| Crystal | Symmetry | System | Functional | Remark | Result |
|---|---|---|---|---|---|
| ordered HfS1.6Se0.4 | - | neutral point defect V_Hf (next to 4 S and 2 Se) in a sheet, 30-atom supercell, referenced to the pure elements | DFT-r2SCAN | doubtful: the cell, or its vacuum, may be too small for this result | ΔEf 7.93 eV |
| Cu2ZnSnO4 | Pmm2 | point defect Al_Zn, substituted fraction x = 1/4 | HSE06+D3(BJ) | - | total spin moment ms of the cell 3 μ_B; largest single-site spin moment (m_max) 0.717 μ_B |
| LaCO3F | P-62m | - | DFT-r2SCAN | doubtful | average electron effective mass 8.30 mₑ |
| CdZn5S2Se4 | P1 | point defect As_Se (site 2 of 4), substituted fraction x = 1/8 | SevenNet-0+D3(BJ) (machine-learned potential) | - | ΔE_sub 1.49 eV |
| Co5Ag3 | Cmmm | - | N12 | - | magnetic moment 1.01 Bohr magnetons per atom |
| La3CoBi | R-3m | point defect In_Bi, substituted fraction x = 1/7 | vdW-DF3-opt1 | - | electronic DOS in a window of about ±0.4 eV centered on the Fermi energy 0.894 states/eV per atom |
| delafossite YCuO2 | R-3m | Si substituting for O, 3.12% Si | DFT-HSE06 | - | lattice parameter a 3.539 Å; c 17.30 Å; mean shortest interatomic distance from the doping site 2.031 Å; relative change in volume per atom 2.005 % |
| Mg2Ta2Ir3 | R-3m | neutral point defect V_Ir (11-fold site), 28-atom supercell, referenced to the pure elements | DFT-PBEsol | - | ΔEf 3.24 eV |
| NbMo2S2Se4 | Cm | - | MACE-MPA-0 (machine-learned potential) | doubtful: it includes the strain energy of another functional's geometry | formation enthalpy -0.78 eV/atom |
| Ca2Pt2Cd | - | (010) film, about 9 Å thick, with Pd for the outermost Pt | BLYP | - | calculated Eg 0.00 eV |
| Hf2Cu2Ga | P4/mbm | - | DFT-PBEsol | - | calculated Eg 0.00 eV |
| (100)-oriented Hf2ZrN surface | Cmmm | film thickness 7.2 Å | r2SCAN+SOC | - | electronic DOS in a window of about ±0.2 eV centered on the Fermi energy 0.769 states/eV per atom |
| (010)-oriented TeSe surface | P212121 | film thickness 13.1 Å | DFT-PBEsol | - | mean nearest-neighbour distance 2.590 Å; extent of the slab's atomic coordinates along the surface normal 11.80 Å; shortest interatomic distance 2.479 Å |
| (11-20)-oriented BaRhBiO6 surface | P312 | film thickness 10.8 Å | DFT (LDA) | - | largest single-site spin moment (m_max) 0.602 μ_B |
| Ti2RuSi2 | - | thin (100)-oriented layer, ~9 Å thick, indexed on the ordered crystal's axes, outermost Ti replaced by Hf | DFT-HSE06 | - | electronic DOS in a window of about ±0.2 eV centered on the Fermi energy 0.395 states/eV per atom |
| Al2TaNbO8 | Cm | - | DFT-r2SCAN | - | lattice parameter a 12.14 Å; length of lattice vector b 3.773 Å; c 6.471 Å; lattice angle β of the conventional cell 107.7 deg |
| La2BiO2 | I4/mmm | Al replacing Bi, 1/5 substitution | DFT-HSE06 | doubtful: it includes the strain energy of another functional's geometry | ΔE_sub 2.25 eV |
| (100)-oriented K2PtH4 surface | P42/mnm | film thickness 5.6 Å | DFT-HSE06 | - | calculated direct band gap 4.207 eV |
| La2Pt5Zn5 | Pmmm | neutral La vacancy (next to 6 Pt and 12 Zn), 24-atom cell, from the pure elements | PET-OMAD-S (machine-learned potential) | - | ΔEf 3.91 eV |
| (100)-oriented Rb2MgCl2Br2 surface | I4/mmm | film thickness 7.5 Å | DFT-r2SCAN | - | calculated direct band gap 4.512 eV |
| (110)-oriented BaIrIn2 surface | Cmcm | film thickness 8.2 Å | DFT-HSE06 | doubtful: it includes the strain energy of another functional's geometry | surface energy γ 0.91 J m-2 |
| LaYAu4 | P4/mmm | (101) surface, 10.4 Å film | r2SCAN+rVV10 | - | work function Φ 4.34 eV |
| (101)-oriented CsCo2S2 surface | I4/mmm | film thickness 3.6 Å | BLYP | - | magnetic moment 0.50 Bohr magnetons per atom |
| Y2Ir3Ga | R-3m | neutral point defect Y_Ga, 48-atom supercell, referenced to the pure elements | optB88-vdW | doubtful: it includes the strain energy of another functional's geometry | ΔEf 1.56 eV |